Simulation summary

Compound & Symmetry & Case & Theory & Result \\
\hline
Ni5B3 & Cmcm, No. 63 & (001) slab, no spin & r²SCAN & surface energy 1.83 J/m² \\
HfTiN2 & R-3m & - & r²SCAN & surface energy of the lowest termination of the easiest face at the N-rich limit 1.57 J/m²; work function of the lowest termination of the easiest face at the N-rich limit 2.35 eV \\